First-principles data

- barium strontium silicide BaSrSi3 (space group No. 38): DFT-LDA computed band gap 0.00 eV
- CdMg7Ge4O16 (space group No. 35), near pair: GGA-PBEsol energy of the pair relative to the two isolated defects -0.068 eV
- AlB3As4 (space group No. 160), Te incorporated on the As sublattice (site 4 of 4), 1 out of 16: r2SCAN+D4 computed widest gap in the density of states around EF 0.229 eV, computed HOMO-LUMO gap 0.000 eV
- SnHf2GeO8 (space group No. 47), N incorporated on the O sublattice (next to 1 Hf and 2 Sn), 1 out of 24: r2SCAN+rVV10 net magnetic moment of the simulation cell (spin only) 1 μB, maximum local spin moment 0.741 μB
- Hf4C3S (space group No. 194), neutral C-site vacancy (site 1 of 2), supercell of 48 atoms: r²SCAN mean outward NN displacement Δr around the defect 0.125 Å, largest atomic shift in the host crystal 0.126 Å
- intermetallic Sc3NiIn2 (space group No. 123): optB88-vdW (remark: doubtful: a missing or small moment may come from starting with too little spin, or none) magnetic moment 0.00 μB per atom
- zircon-type VLaO4, H incorporated on the O sublattice, x_H = 3.12%: GGA-PBEsol net magnetic moment of the simulation cell (spin only) 0.926 μB, maximum local spin moment 0.541 μB
- dysprosium sulfide DyS (space group No. 225), (1 1 0)-oriented surface, 3.9 Å thick film: r²SCAN (remark: not the ground state) work function 2.33 eV
- intermetallic TaNb3Ru5Co (space group No. 8): r²SCAN calculated density 11.31 g/cm^3, average nearest-neighbor distance ⟨dNN⟩ 2.607 Å, a-axis lattice constant 14.23 Å, b-axis lattice constant 4.199 Å, unit-cell parameter c 5.364 Å, conventional unit-cell parameter β 110.2 degrees
- intermetallic TiCr2 (space group No. 227): PBEsol+SOC electronic density of states near the Fermi level (within about 0.4 eV) 0.659 states/eV per atom
- intermetallic CaMg5Ga2(1 0 0) surface (space group No. 71), 10.1 Å thick film: HSE (remark: doubtful: it includes the strain energy of another functional's geometry) surface energy γ 0.79 J m⁻²
- ScBaAsO5 (space group No. 15), neutral Sc-site vacancy, supercell of 32 atoms: r2SCAN+D3(BJ)-ATM computed HOMO-LUMO gap 0.211 eV
- Hf4TaSe10 (space group P-3m1), As substituting for Se (site 1 of 5), 1 in 40: r2SCAN+D3(BJ) substitution energy 2.20 eV
- Ti3Zr3Ge2P (space group No. 189), W incorporated on the Ti sublattice, 1 out of 9: GGA-PBEsol substitution energy 1.24 eV
- AlTi2C MAX phase (space group No. 194), Ir incorporated on the Al sublattice, 1 out of 8: r²SCAN substitution energy 0.57 eV
- Cd2MgZn3S6 (space group Pm): PET-OMAD-S (machine-learned potential) average volume per atom 21.6 A^3/atom
- calcium manganese iodide Ca2MnI6 (space group No. 162): BLYP+SOC magnetic moment 0.56 μB per atom
- HfTiNi2 (space group P21/m): r2SCAN+rVV10 average volume per atom 14.6 A^3/atom
- Ta2Nb4Si5 (space group C2/c), neutral Nb-on-Ta antisite, 44-atom cell: GGA-PBEsol electronic density of states near the Fermi level (within about 0.4 eV) 0.509 states/eV per atom
- tantalum niobium phosphide Ta2NbP3, (10-10) film, ~10 Å thick ({11-20} of the parent hexagonal lattice): r²SCAN computed band gap 0.00 eV
- Pt5Pd (space group P4/mmm), (110) surface, 3.9 Å film: DFT-LDA (remark: doubtful) electronic density of states near the Fermi level (within about 0.2 eV) 1.736 states/eV per atom
- MgBaSiS4 (space group No. 11), Al incorporated on the Mg sublattice, 1 out of 4: r²SCAN substitution energy 2.55 eV
- Ca2Cu3Ga (space group P63/mmc), (10-10) surface, 13.8 Å film: HSE computed band gap 0.00 eV
- InAl3P4 (space group Cm), (010) surface, 5.9 Å film: DFT-LDA conduction band minimum below the vacuum level 4.61 eV